Calculated properties

According to DFT-LDA, TaAu [Cmme, #67] has a volume of 16.9 Å³/atom.